First-principles data

formula; case; method; remark; result
Ni substituting for Co at the Σ11 (113)[1-10] symmetric tilt grain boundary in fluorite CoSi2; substituting on the most compressed Co site, one solute atom per 0.94 nm²; DFT (r2SCAN); not checked against measurements; energy of the segregated solute minus that of the solute on a substitutional site in bulk CoSi₂ 0.37 eV
Al substituting for Co at the coincidence interface of Si-terminated CoSi2(111) with Ta-terminated WC-type TaN(0001); one impurity atom per 0.86 nm², near-coincidence match of 7:12 surface cells, in-plane rotation 10.9°, misfit accommodated by straining TaN -2.2% and -2.2%; RPBE; "not checked against measurements; an idealized interface, with no sites tried inside the TaN"; segregation energy at the most stable site, relative to a substitutional site in bulk CoSi₂ (negative = favorable segregation) -1.06 eV